{"formula": "InGaZnO₄ with an amorphous structure", "case": "Ga atom (bonded to 4 O at 1.80 to 1.90 Å), defect-free, quenched sample 2", "xc": "r2SCAN meta-GGA", "remark": "such values missed their lab check; a learned potential made the glass", "quadrupole coupling C_Q of ⁷¹Ga [MHz]": 17.2, "field-gradient asymmetry η": 0.63}
{"formula": "SiClI2 adsorbed on Si-terminated C49-TiSi2(021) (axes a < c < b)", "xc": "rev-vdW-DF2", "remark": "the surface itself rearranges; an adsorbate has partly split", "shortest bond from adsorbate Si to surface Si [Å]": 2.34, "shortest bond from adsorbate Si to surface Ti [Å]": 2.57, "shortest bond from adsorbate I to surface Ti [Å]": 2.78, "shortest bond from adsorbate I to surface Si [Å]": 2.64, "Cl-Si bond length within the adsorbate [Å]": 2.10, "longest Si-I bond length within the adsorbate [Å]": 3.07}
{"formula": "bare Ru(0001) surface", "case": "surface Ru atom (bonded to 9 Ru, and to N of the adsorbate; 0.1 Å above the adsorbate-free surface's top heavy atom) beside the adsorbed product of the step NH3 → NH2* + H* (NH3 dissociates at a bond to H), coverage 0.99 per nm²", "xc": "PBEsol ΔSCF on r2SCAN+rVV10 geometries", "remark": "the product may have lower forms", "core-level Ru 3d5/2 binding energy (from the Fermi level, calibrated to one measured line) [eV]": 279.88, "core-level Ru 3d5/2 binding-energy shift (relative to the substrate's own line) [eV]": -0.11}
{"formula": "wurtzite GaN with Be on 8.33% of the cation sites and Ge on 8.33% of the cation sites", "case": "stress-free, one quasi-random Ga40Be4Ge4N48 cell", "xc": "r2SCAN+rVV10", "volume per cation site [Å³]": 21.95, "c/a ratio": 1.629, "mean internal parameter u": 0.3771}
{"formula": "Al₂O₃(0001) (α phase, clean surface)", "case": "surface Al atom (bonded to 3 O, and to C of the adsorbate; 0.4 Å above the adsorbate-free surface's top heavy atom) beside reacted GaEt3 (split into C4H10Ga (on Al and O) and C2H5 (on Al)), coverage 0.73 per nm²", "xc": "r2SCAN+rVV10", "remark": "other products may be lower", "shortest bond length Al-O [Å]": 1.70, "longest bond length Al-O [Å]": 1.80, "bond length Al-C (to the adsorbate) [Å]": 2.08}
{"formula": "amorphous In-Ga-Zn oxide (In:Ga:Zn = 10:1:1)", "case": "In atom (neighbours O at 2.13, 2.16, 2.17, 2.17 and 2.64 Å; H at 1.80 Å; nearest metal In at 3.22 Å; 1.8 Å from the defect) at interstitial H (charge -1; as H on metal; nearest metals In at 1.8 Å, In at 1.8 Å, In at 3.2 Å, In at 3.3 Å and In at 3.5 Å)", "xc": "r2SCAN ΔSCF", "remark": "not checked against measurements; a learned potential made the glass; usually not the lowest form at this charge; includes a lasting rearrangement of the glass; without the cell's charged background, about 0.2 eV higher per unit of positive charge", "core-level In 3d binding-energy shift (relative to its element's mean in the defect-free film) [eV]": 0.00}
{"formula": "(111) surface of iridium with 25% of its fcc hollows occupied by oxygen in a 2×2 superstructure", "case": "C atom (bonded to H and 2 C, and to Ir of the surface; C-C 1.42 to 1.47 Å, C-surface Ir 2.30 Å; one of 2 alike) of intact adsorbed benzene, coverage 0.98 per nm²", "xc": "r2SCAN on r2SCAN+rVV10 geometries", "remark": "a bond of the surface opens", "Bader charge of C (ground state) [e]": -0.14, "Bader charge of C (with the core hole, counting its charge) [e]": -1.17, "adsorbate's gain of Bader electrons with the core hole (which overstates the charge transfer)": 0.86}
{"formula": "reaction Ti(CH3)2(Cp)* → Ti(CH3)(Cp)* + CH3* on N/Ti-terminated TiN(100)", "xc": "RPBE//rev-vdW-DF2", "remark": "this method puts whole depositions too far uphill", "reaction energy (each species adsorbed separately) [eV]": 0.40}
{"formula": "gas-phase reaction Co(EtCp)2 → Co + [CH3][CH2][C]1[CH][CH][CH]([CH]2[CH][CH][CH][C]2[CH2][CH3])[CH]1", "xc": "r2SCAN+rVV10//PBE0-D3(BJ)", "remark": "not checked against measurements; a ground state's spin is unsure", "reaction enthalpy at 298 K [kJ/mol]": 492.1}
{"formula": "amorphous Ga-Zn-O with Ga:Zn = 1:5", "case": "O atom (of those within 4 Å) whose 1s level changes most at an O vacancy (charge 0)", "xc": "HSE06 on r2SCAN geometries", "remark": "such values missed their lab check; a learned potential made the glass", "size of the quadrupole coupling C_Q of ¹⁷O (mean over 8 sites) [MHz]": 3.67, "size of the quadrupole coupling C_Q of ¹⁷O (lowest of 8 sites) [MHz]": 2.15, "size of the quadrupole coupling C_Q of ¹⁷O (highest of 8 sites) [MHz]": 4.74, "scatter (1σ) of the size of the quadrupole coupling C_Q of ¹⁷O (over 8 sites) [MHz]": 0.80}
{"formula": "Si(100)-(2×1)-H phase with all dimers doubly occupied as H–Si–Si–H", "case": "band of the skeletal bend at CH bonded to two C and Hf (mixed with the skeletal bend at Hf bonded to five C, two N and Si; bend of CH bonded to two C and Hf; 2 modes per cell) at the reacting site after the step Si-H* + HfCp(NMe2)3 → Si-Hf(C5H5)(NMe2)2* + HNMe2, 1.2 nm² cell", "xc": "rev-vdW-DF2", "remark": "the product may have lower forms", "harmonic wavenumber (intensity-weighted mean) [cm-1]": 832}
{"formula": "the reaction MoO2Br2* → MoOBr2* + O* on Mo(110) precovered with 10.7 O per nm²", "case": "1.12 nm² cell", "xc": "harmonic transition-state theory on r2SCAN+rVV10//rev-vdW-DF2", "remark": "the same calculation in rev-vdW-DF2 missed its lab check on clean surfaces' barriers; the layer has a lower arrangement that the search missed; the saddle has no imaginary mode on a rigid slab; the layer rearranges into a higher form than its reference, and a lower one may exist; an earlier saddle may be higher; may be too fast, as any rise to the separated fragments isn't counted", "log10 of the reaction probability per collision from the gas (300 °C, if the layer doesn't block it)": 0.0}